Simulation summary

At the HSE06 hybrid DFT level, a sheet of MoWS3Se (uniaxial strain εyy = +2%, y in-plane and ⊥ shortest lattice vector) shows an in-plane lateral strain of -0.425 %.

According to PET-OMat-S (machine-learned potential), Hg3CdSTe3 (space group Amm2, #38) (lattice parameters set to MgHg3STe3 values) has a G_VRH of 11.90 GPa, a Young's modulus E in the Hill approximation of 32.37 GPa, a Poisson's ratio from the Hill-averaged bulk and shear moduli of 0.360, a polycrystalline P-wave velocity of 2.797 km s⁻¹, a transverse sound velocity vt of the polycrystalline aggregate of 1.308 km s⁻¹ and a Debye temperature from elastic wave velocities of 135.8 K.

According to vdW-DF-cx, La3RuSn (space group Pm-3m) has an incompressibility of 59 GPa.

At the r2SCAN meta-GGA level, NiRu5 (space group Cmmm, #65) shows a N(E) within ~0.2 eV of EF of 0.955 states/eV per atom.

According to DSH, GaAl4P5 (space group I-4m2) has a calculated Eg of 2.5 eV.

At the B3LYP level, PbMgCs2 (space group Cmcm, #63) shows a calculated Eg of 0.8 eV.

At the vdW-DF-cx level, In3Ag2Au4 (space group C2/m, #12) (remark: doubtful: it relaxed to a cell whose proportions differ from the given one's by over 8%) shows a formation energy per atom of -0.1 eV per atom.

According to HSE06 hybrid DFT, Ti3Mo4 (space group I4/mmm) (at 5 GPa) has a N(E) within ~0.2 eV of EF of 0.740 states/eV per atom.

At the rVV10 level, PbH3Br (space group Cmc21, #36) (at a pressure of 7.5 GPa) (remark: doubtful) shows a directionally averaged hole effective mass (harmonic mean) of 0.635 m₀.

At the vdW-DF-cx level, FeKF6 (space group R-3, #148) shows a maximum spin magnetic moment on a single atom of 2.287 μ_B.

At the rVV10 level, C3H5Br5NNb (space group Pna21, #33) (lattice parameters set to C3H5Cl5NNb values) shows a calculated Eg of 1.5 eV.

According to DFT (PBEsol), Y2SrBaO5 (space group P-1, #2) (P-1 ordered phase, 0% dissimilar pairs) has a volume per atom of 16 Å^3/atom.

At the r2SCAN meta-GGA level, Ni3Ag5 (space group Cmmm) (no spin) shows a calculated Eg of 0.0 eV.

At the HISS level, rutile iridium dioxide shows a N(E) within ~0.2 eV of EF of 0.360 states/eV per atom.

At the GW (G0W0@r²SCAN) level, C8H8OS2 (space group P-1, #2) (biaxially strained by +1.5% in the (001) plane, cell otherwise fixed) shows a calculated Eg of 4.0 eV.

According to TM, GaCr2BaO8 (space group P-3, #147) (without spin polarization) has a N(E) within ~0.4 eV of EF of 0.762 states/eV per atom.

At the DFT (PBEsol) level, PtCo7Nb3Ti (space group R3m, #160) shows a volume per atom of 13 Å^3/atom.

According to r2SCAN meta-GGA, Ag3P11 (space group Cm) (-4.5% biaxial strain in the (001) plane) has a largest Ag–ligand distance in the first coordination shell of 2.557 Å and a strain component in the direction normal to (001) of 4.096 %.

According to rVV10, PtSn2VSe8 (space group P3m1, #156) has a calculated Eg of 0.0 eV.

At the DFT (PBEsol) level, CoBaC2O6 (space group R-3m, #166) shows a N(E) within ~0.2 eV of EF of 0.460 states/eV per atom, a spin polarization near the Fermi level of -100 % and a maximum spin magnetic moment on a single atom of 2.571 μ_B.

According to PET-OMat-S (machine-learned potential), MnV2Te4 (space group Cm) (remark: doubtful: it relaxed to a cell whose proportions differ from the given one's by over 8%) has a volume per atom of 25 Å^3/atom.

According to HSE06 hybrid DFT, SrLiSn (space group P-6m2) has a N(E) within ~0.2 eV of EF of 0.196 states/eV per atom.

According to PET-OMat-S (machine-learned potential), InAl3SbAs3 (space group P3m1) has a volume per atom of 27 Å^3/atom.

At the HSE06 hybrid DFT level, AgHF2 (space group P63/mmc) (+0.8% biaxial strain in the (0001) plane) shows a volume per atom of 15 Å^3/atom.